Calculated properties

CrTh2N4 (I4/mmm) by GGA-PBEsol => ρ 10.85 g cm⁻³, E$_{hull}$ (compound itself excluded from the hull) -15 meV/atom, N(E$_F$) 0.31 per eV per atom